DFT results

When tetragonal La2PoO2 [I4/mmm] is calculated with r2SCAN shifted to the HSE06 gap, the ordinary-ray index of refraction at a wavelength of 589 nm is 3.00 and the real part of the refractive index for E ∥ c at 589 nm is 2.64. When monoclinic CrLi3H7 [Cm] is calculated with r2SCAN meta-GGA, the E above hull is 49 meV/atom, the energy of cohesion is 2.49 eV per atom and the volumetric mass density is 1.55 g/cm3. When rhombohedral PaTb3K3S8 [R-3m] is calculated with r2SCAN+rVV10, the volume per atom is 27.6 Å^3/atom. We ran r2SCAN meta-GGA on monoclinic Ta5ScC6 [C2/m] and found that its modulus of elasticity in shear is 229 GPa, its modulus of elasticity is 551 GPa, its Poisson's ratio ν is 0.21, its volumetric mass density is 12.6 g/cm3, its bulk modulus is 312 GPa and its universal elastic anisotropy index is 0.14. Measurements on Er2SrS4 (Pnma) find a density of 5.47 g/cm³ (CaFe2O4 type, X-ray density). We ran r2SCAN meta-GGA on orthorhombic Er2SrS4 [Pnma] and found that its modulus of elasticity in shear is 36.9 GPa, its modulus of elasticity is 93.7 GPa, its Poisson's ratio ν is 0.27, its volumetric mass density is 5.43 g/cm3, its bulk modulus is 66.9 GPa and its universal elastic anisotropy index is 0.18. We ran HSE06 hybrid DFT on tetragonal PtY2Ge2 [P4/mbm] and found that its calculated electronic band gap is 0.00 eV. When double perovskite ReNiSr2O6 is calculated with r2SCAN+U, the ωp is 1.36 eV, the RMS Fermi velocity is 1.44 ×10⁵ m/s, the ρλ is 42.0 ×10⁻¹⁶ Ω m², the minimum plasma frequency is 1.24 eV, the maximum Drude plasma frequency is 1.58 eV and the resistivity–mean free path product along the best axis is 29.8 ×10⁻¹⁶ Ω m². We ran r2SCAN shifted to the HSE06 gap on tetragonal Cd2RbCs2F7 [I4/mmm] and found that its refractive index extrapolated to infinite wavelength is 1.52, its ion-clamped dielectric constant is 2.32, its index of refraction n for 589 nm light is 1.53, its double refraction at long wavelengths is 0.002, its birefringence at 589 nm is 0.002 and its Abbe no. is 75. When Fr2MnS2 [Ibam] is calculated with r2SCAN+rVV10 shifted to the HSE06 gap, the refractive index extrapolated to infinite wavelength is 2.06, the ion-clamped dielectric constant is 4.25, the index of refraction n for 589 nm light is 2.15, the double refraction at long wavelengths is 0.109, the birefringence at 589 nm is 0.134 and the Abbe no. is 15. We ran r2SCAN meta-GGA on orthorhombic CuCoYLa [Amm2] and found that its Fermi-level DOS projected onto La 5d orbitals (per eV per La atom) is 0.70, its Fermi-level DOS projected onto La 4f orbitals (per eV per La atom) is 0.088, its Fermi-level DOS projected onto Y 4d orbitals (per eV per Y atom) is 0.70, its Fermi-level DOS projected onto Co 3d orbitals (per eV per Co atom) is 0.35 and its Fermi-level DOS projected onto Cu 3d orbitals (per eV per Cu atom) is 0.063. When tetragonal Sn3AlIr4La2 [P-4m2] is calculated with r2SCAN meta-GGA, the reflectivity at 450 nm is 48 %, the reflectivity at 550 nm is 50 %, the reflectivity at 633 nm is 49 % and the reflectivity at 650 nm is 49 %. We ran HSE06 hybrid DFT on monoclinic NH4FePO4·H2O [Pc] and found that its calculated electronic band gap is 4.06 eV. When monoclinic Ba2CaV2O18P4 [Pc] is calculated with r2SCAN meta-GGA, the E above hull is 16 meV/atom, the energy of cohesion is 5.76 eV per atom and the volumetric mass density is 3.83 g/cm3. When SrF4 [C2/m] is calculated with r2SCAN meta-GGA, the F 2p PDOS per atom integrated over occupied states is 5.4 and the VBM-referenced center of mass of the occupied F 2p partial DOS is -1.74 eV. When cubic NiGe2 [Fm-3m] is calculated with r2SCAN meta-GGA, the real part of the relative permittivity at 633 nm is 13 and the imaginary dielectric function ε2(633 nm) is 29. We ran r2SCAN meta-GGA on orthorhombic SnRu2Sc8 [Imm2] and found that its real part of the relative permittivity at 633 nm is 6.0 and its imaginary dielectric function ε2(633 nm) is 19.